We ran r2SCAN+D3(BJ) on a neutral Hf vacancy (site 2 of 3) in Hf3S4Te2 (space group P3m1) (36-atom cell) (remark: doubtful: the cell, or its vacuum, may be too small for this result) and found that its density of states within about 0.4 eV of the Fermi level is 0.175 states/eV per atom.
When the point defect Al(Zn) (site 1 of 3) in Ca2PdZn4Si3 (space group P-4m2) (substitution level 1/12) is calculated with SevenNet-l3i5 (machine-learned potential), the substitution energy is -0.21 eV.
We ran DFT-HSE06 on CaPtGe(10-10) surface (space group P-62m) (slab thickness = 18.2 Å) and found that its density of states within about 0.2 eV of the Fermi level is 0.317 states/eV per atom.
When the point defect Si(S) in 2H-TaS2 (substitution level 1/16) is calculated with HISS+SOC, the density of states within about 0.4 eV of the Fermi level is 0.407 states/eV per atom.